First-principles data

## substrate-free HfO2 film 3 cation layers thick, cut parallel to the (101) plane of the monoclinic P21/c crystal, no adsorbates
r2SCAN+rVV10 results
remark: not checked against measurements; the film left that phase as it relaxed, and what it became depends on the search; the k-mesh can miss a band edge
two-surface average ionization energy (IE): 9.07 eV
calculated band gap (counting any surface states): 5.51 eV

## unsupported 8-cation-layer (101) slab cleaved from ferroelectric o-Hf0.5Zr0.5O2 (Pca21), P ∥ c, alternating Hf/Zr planes, ε_biaxial = -3%, clean
one-shot HSE06 on r2SCAN+rVV10 orbitals and geometries results
remark: this method missed its lab check; it may have no barrier to the lower form; only metastable; the k-mesh can miss a band edge
ionization energy from the bulk VBM at the positive polar surface: 6.30 eV
ionisation energy I from bulk Ev at the surface with negative bound charge: 8.79 eV

## a free-standing (001) film of 10 cation layers cut from rutile (P42/mnm) TiO2, 2×2 cell, with 2 × (O replaced by 2 Cl) on each face per 84 Å² cell
r2SCAN+rVV10 results
remark: not checked against measurements; the k-mesh can miss a band edge
two-surface average ionization energy (IE): 8.13 eV
EA (average of both surfaces): 5.75 eV
calculated band gap (counting any surface states): 2.38 eV

## free-standing (001) slab of antipolar orthorhombic (Pbca) ZrO2 with 6 cation layers, indexed on a 10.1 × 5.3 × 5.1 Å cell, bare, doped with 2 N for O and 1 O vacancy per 53 Å² cell, dopants in the outermost cation layer
r2SCAN+rVV10 results
remark: not checked against measurements; includes a lasting rearrangement of the host; the k-mesh can miss a band edge
vacuum level on the side nearer the dopants minus the valence band edge energy: 6.67 eV
far-side ionization potential (IP): 6.35 eV
electron affinity of the surface near the dopants: 3.43 eV
depth of the conduction band minimum below the vacuum level of the far face: 3.11 eV
calculated band gap (counting any surface states): 3.24 eV

## a free-standing (101) film of 6 cation layers cut from tetragonal (P42/nmc) ZrO2, indexed on a 3.6 × 3.6 × 5.2 Å cell, bare, doped with 2 Lu for Zr and 1 O vacancy per 45 Å² cell, dopants in the second cation layer
r2SCAN+rVV10 results
remark: not checked against measurements; the k-mesh can miss a band edge; 4f levels left out
vacuum level on the side nearer the dopants minus the valence band edge energy: 6.19 eV
far-side ionization potential (IP): 7.15 eV
electron affinity of the surface near the dopants: 1.91 eV
depth of the conduction band minimum below the vacuum level of the far face: 2.87 eV
calculated band gap (counting any surface states): 4.28 eV

## substrate-free ZrO2 film 6 cation layers thick, cut parallel to the (001) plane of the monoclinic P21/c crystal, 2×1 supercell, non-passivated, 1 La_Zr and 1 F_O in each 54 Å² cell, dopants placed in the interior (middle) layers
one-shot HSE06 on r2SCAN+rVV10 orbitals and geometries results
remark: not checked against measurements; the k-mesh can miss a band edge
two-surface average ionization energy (IE): 8.87 eV
EA (average of both surfaces): 3.38 eV
calculated band gap (counting any surface states): 5.50 eV

## free-standing 7-cation-layer (11-20) slab of hexagonal P-3m1 La2O3, indices in the a, b, c = 3.9, 3.9, 6.1 Å setting, adsorbate-free
one-shot HSE06 on r2SCAN+rVV10 orbitals and geometries results
remark: this method missed its lab check; the k-mesh can miss a band edge
bulk-referenced ionization potential (average of the two surfaces): 5.08 eV

## a free-standing (001) film of 6 cation layers cut from monoclinic (P21/c) Hf0.5Zr0.5O2, Hf and Zr in alternate planes, 2×1 cell, bare, doped with 1 Ba for Hf and 1 O vacancy per 53 Å² cell, dopants in the middle layers
r2SCAN+rVV10 results
remark: not checked against measurements; the k-mesh can miss a band edge
E_vac − E_VBM at the face with the higher vacuum level before doping: 7.23 eV
IE at the face with the lower vacuum level in the undoped film: 7.35 eV
electron affinity at the face with the higher vacuum level before doping: 3.70 eV
electron affinity at the face with the lower pre-doping vacuum level: 3.83 eV
calculated band gap (counting any surface states): 3.53 eV

## a free-standing (110) film of 6 cation layers cut from rutile (P42/mnm) TiO2, 2×1 cell, bare, doped with 2 Ga for Ti and 1 O vacancy per 38 Å² cell, dopants in the second cation layer
one-shot HSE06 on r2SCAN+rVV10 orbitals and geometries results
remark: not checked against measurements; the k-mesh can miss a band edge
vacuum level on the side nearer the dopants minus the valence band edge energy: 8.74 eV
far-side ionization potential (IP): 8.34 eV

## substrate-free Hf0.5Zr0.5O2 film 6 cation layers thick, cut parallel to the (-111) plane of the monoclinic P21/c crystal, Hf and Zr in alternate planes, with 2 H2O taken up on each face, doped with 1 Ge for Hf per 44 Å² cell, dopants in the middle layers
r2SCAN+rVV10 results
remark: not checked against measurements; sensitive to the arrangement of H; the k-mesh can miss a band edge
E_vac − E_VBM at the face with the higher vacuum level before doping: 6.54 eV
IE at the face with the lower vacuum level in the undoped film: 6.49 eV
electron affinity at the face with the higher vacuum level before doping: 2.52 eV
electron affinity at the face with the lower pre-doping vacuum level: 2.46 eV
calculated band gap (counting any surface states): 4.02 eV

## substrate-free HfO2 film 6 cation layers thick, cut parallel to the (001) plane of the monoclinic P21/c crystal, 2×1 cell, bare faces, 2 samarium in place of hafnium and 1 oxygen vacancy per 53 Å² cell, dopants in the first cation layer from the surface
r2SCAN+rVV10 results
remark: not checked against measurements; includes a lasting rearrangement of the host; the k-mesh can miss a band edge; 4f levels left out
vacuum level on the side nearer the dopants minus the valence band edge energy: 6.01 eV
far-side ionization potential (IP): 7.39 eV
electron affinity of the surface near the dopants: 2.01 eV
depth of the conduction band minimum below the vacuum level of the far face: 3.39 eV
calculated band gap (counting any surface states): 4.00 eV

## freestanding (110)-oriented rutile TiO2 (P42/mnm) film 6 cation layers thick, 2×1 cell, bare, 2 Y_Ti + 1 V_O per 38 Å² cell, dopants in the second cation layer
one-shot HSE06 on r2SCAN+rVV10 orbitals and geometries results
remark: not checked against measurements; the k-mesh can miss a band edge
vacuum level on the side nearer the dopants minus the valence band edge energy: 8.62 eV
far-side ionization potential (IP): 8.38 eV

## a free-standing (110) film of 6 cation layers cut from rutile (P42/mnm) TiO2, 2×1 cell, bare, doped with 2 Dy for Ti and 1 O vacancy per 38 Å² cell, dopants in the middle layers
one-shot HSE06 on r2SCAN+rVV10 orbitals and geometries results
remark: not checked against measurements; the k-mesh can miss a band edge; 4f levels left out
E_vac − E_VBM at the surface with the higher E_vac: 8.50 eV
ionisation energy on the lower-vacuum-level side: 7.82 eV

## a free-standing (110) film of 6 cation layers cut from rutile (P42/mnm) TiO2, 2×1 cell, bare, doped with 1 La for Ti and 1 F for O per 38 Å² cell, dopants in the second cation layer
r2SCAN+rVV10 results
remark: not checked against measurements; the k-mesh can miss a band edge
vacuum level on the side nearer the dopants minus the valence band edge energy: 7.98 eV
far-side ionization potential (IP): 7.54 eV
electron affinity of the surface near the dopants: 5.70 eV
depth of the conduction band minimum below the vacuum level of the far face: 5.26 eV
calculated band gap (counting any surface states): 2.28 eV